## Ge1 O4 Si1 in P21
PBE results
formation energy: -2.2 eV/atom

## yttrium gallium aluminum nitride (Y2GaAlN4) in P2/m
LDA results
formation energy: -1.4 eV/atom

## TaNb3C4 in Cmmm
vdW-DF-cx results
remark: doubtful: it includes the strain energy of another functional's geometry
formation energy: -0.7 eV/atom

## NiIn4 intermetallic in I4/mmm
LDA results
remark: doubtful: it includes the strain energy of another functional's geometry
formation energy: 0.0 eV/atom

## Co3ZnC in Pm-3m
LAK results
remark: doubtful: it includes the strain energy of another functional's geometry
formation energy: 0.2 eV/atom

## palladium niobium sulfide (PdNb2S6) in C2/m
rev-vdW-DF2 results
formation energy: -1.0 eV/atom

## SnSeTe in P3m1
optB88-vdW results
remark: doubtful: it includes the strain energy of another functional's geometry
formation energy: -0.1 eV/atom

## ruthenium nickel silicide (RuNi3Si8) in P4/mmm
SevenNet-l3i5 (machine-learned potential) results
formation energy: -0.4 eV/atom

## titanium tantalum nickel silicide (TiTaNi2Si4) in P2/m
PBE results
formation energy: -0.4 eV/atom

## SnCd2Te3 in I4/mmm
r2SCAN results
remark: doubtful: it includes the strain energy of another functional's geometry
formation energy: -0.4 eV/atom

## Ge1 Hf1 O4 in Pmn21
PBE results
formation energy: -2.5 eV/atom

## hafnium titanium vanadium nitride (HfTiVN3) in P3m1
rSCAN results
remark: doubtful: it includes the strain energy of another functional's geometry
formation energy: -1.7 eV/atom